Calculated properties

Calculations on the reaction Mo(PhEt)2 → Mo(PhEt)* + PhEt (Mo(PhEt)2 = bis(ethylbenzene)molybdenum) on amorphous SiO₂ with 4.1 OH/nm² (1.45 nm² periodic slab, gas held at 10 Pa) with transition-state theory on ωB97M-V//r2SCAN+rVV10 (remark: r2SCAN+rVV10 missed its lab check on sticking probabilities; a lower path may exist; from a constrained structure, not a true saddle; one patch of a glass that a learned potential made; the slab has a lower form; with estimated vibrations) yield a common logarithm of the net per-site reaction rate in s⁻¹ at 150 °C, competition from other reactions ignored of -20.2, a common logarithm of the net per-site reaction rate in s⁻¹ at 250 °C, competition from other reactions ignored of -16.5, a common logarithm of the net per-site reaction rate in s⁻¹ at 350 °C, competition from other reactions ignored of -14.2 and a common logarithm of the net per-site reaction rate in s⁻¹ at 450 °C, competition from other reactions ignored of -12.6.
With transition-state theory on optB88-vdW//r2SCAN+rVV10, we obtain for the reaction O-H* + Mo(cht)(CO)3 → O-Mo(CO)3(cht·H)* (Mo(cht)(CO)3 = tricarbonyl(cycloheptatriene)molybdenum) on β-Si₃N₄(0001) surface with OH and NH densities of 6.0 and 6.0 nm⁻², respectively (1.50 nm² periodic slab, gas held at 10 Pa) (remark: r2SCAN+rVV10 missed its lab check on sticking probabilities; the product can fall back, so it assumes a further step that takes 1 s; the slab has a lower form; with estimated vibrations) a common logarithm of the net per-site reaction rate in s⁻¹ at 150 °C, competition from other reactions ignored of -7.6, a common logarithm of the net per-site reaction rate in s⁻¹ at 250 °C, competition from other reactions ignored of -9.1, a common logarithm of the net per-site reaction rate in s⁻¹ at 350 °C, competition from other reactions ignored of -10.2 and a common logarithm of the net per-site reaction rate in s⁻¹ at 450 °C, competition from other reactions ignored of -10.9.
With transition-state theory on rev-vdW-DF2//r2SCAN+rVV10, we obtain for the reaction O-H* + RuCp2 → O-Ru(C5H5)* + CpH (RuCp2 = bis(cyclopentadienyl)ruthenium) on amorphous Al₂O₃ with 7.2 OH/nm² (1.11 nm² periodic slab, gas held at 10 Pa) (remark: this method missed its lab check on sticking probabilities; one patch of a glass that a learned potential made; the slab has a lower form) a common logarithm of the net per-site reaction rate in s⁻¹ at 150 °C, competition from other reactions ignored of -16.0, a common logarithm of the net per-site reaction rate in s⁻¹ at 250 °C, competition from other reactions ignored of -13.0, a common logarithm of the net per-site reaction rate in s⁻¹ at 350 °C, competition from other reactions ignored of -11.0 and a common logarithm of the net per-site reaction rate in s⁻¹ at 450 °C, competition from other reactions ignored of -9.6.
With transition-state theory on optB88-vdW//r2SCAN+rVV10, we obtain for the reaction [C4H8O3P]H* + RuO4 → [C4H8O3P]ORuO2(OH)* at a full inhibitor layer of butylphosphonic acid (bound by BuPO3H2 → PC4H10O3* + ½ H2; 5.7 per nm²) on Ru (0001), bare (1.57 nm² periodic slab, gas held at 10 Pa) (remark: not checked against measurements; each molecule is taken to wait as the bound ion; the adsorbed precursor is ionized, so this holds only at about one per cell; the reference layer relaxed to a lower form; with estimated vibrations) a common logarithm of the net per-site reaction rate in s⁻¹ at 150 °C, competition from other reactions ignored of -4.9, a common logarithm of the net per-site reaction rate in s⁻¹ at 250 °C, competition from other reactions ignored of -2.8 and a common logarithm of the net per-site reaction rate in s⁻¹ at 350 °C, competition from other reactions ignored of -2.3.
Calculations on the reaction Hf(NMe2)4 → C8H23HfN4* + H* (by C-H scission; Hf(NMe2)4 = tetrakis(dimethylamido)hafnium) at a full inhibitor layer of pyridine (bound by pyridine → C5H4N* + ½ H2; 4.7 per nm²), less one molecule per cell, on W (110), bare (1.48 nm² periodic slab, gas held at 10 Pa) with transition-state theory on optB88-vdW//r2SCAN+rVV10 (remark: not checked against measurements; assumes that the H is carried off; the inhibitors move aside, over an unknown barrier; with estimated vibrations) yield a common logarithm of the net per-site reaction rate in s⁻¹ at 150 °C, competition from other reactions ignored of -12.6, a common logarithm of the net per-site reaction rate in s⁻¹ at 250 °C, competition from other reactions ignored of -11.5 and a common logarithm of the net per-site reaction rate in s⁻¹ at 350 °C, competition from other reactions ignored of -10.7.